compound, symmetry, system, functional, remark, result, measured
CoCrY2O6, #187, -, PBE, -, magnetization M 0.46 Bohr magnetons per atom, -
simple cubic bismuth, #221, -, LDA, -, single-crystal elastic constant C44 8.14 GPa; Poisson's ratio (Voigt–Reuss–Hill average) 0.322, "Bi (rhombohedral): Poisson's ratio = 0.33 (polycrystal, derived from measured elastic moduli)"
ErZnPb, F-43m, "+3% biaxial strain in the (001) plane, other dimensions held", PBEsol, not the ground state, mean nearest-neighbour (NN) spacing 2.937 Å; shortest Zn nearest-neighbour distance 2.937 Å; longest Zn bond length in the first coordination shell 2.937 Å, -
ZnSiN2 (zinc silicon nitride), #160, -, PBE, -, conduction-band effective mass 0.23 mₑ, -